Q: What does GGA-PBEsol give for a free-standing 2D crystal of HfZr₂S₆ (+1.5% uniaxial strain in its plane, at right angles to a shortest lattice vector)?
A: The ionization potential (IP) is 6.3 eV.

Task: estimate the PBE+D3 result for AuSbSSe (R3m).
Answer: conduction-band effective mass 0.22 m_e

Q: What does PET-MAD-S 1.6 (machine-learned potential) give for hexagonal close-packed Ir (+2% biaxial strain in the (0001) plane, other dimensions held)?
A: The lowest q = 0 optical phonon frequency ν_opt (minus sign if imaginary) is 101.4 1/cm.

Task: estimate the SCAN result for CrMnV₂O₈ (C2/m).
Answer: largest atomic spin magnetic moment 3.582 μ_B

Task: estimate the AM05 result for barium monoferrite (BaFe₂S₄) (+0.8% biaxial strain in the (001) plane).
Answer: calculated energy gap 0.4 eV

Task: estimate the LDA result for Ta₂S₅ (P2/m) (at 3 GPa) (remark: doubtful: it includes the strain energy of another functional's geometry).
Answer: enthalpy relative to the Cmmm phase -0.190 meV/atom

Task: estimate the MACE-MPA-0 (machine-learned potential) result for Co₃PdGeSi₃ (R3).
Answer: average volume per atom 12 Å^3/atom

Task: estimate the LDA result for Mo₂Se₃Te (P3m1) (P3m1 order with 15% unlike pairs) (remark: doubtful: it includes the strain energy of another functional's geometry).
Answer: ΔE_f -0.6 eV per atom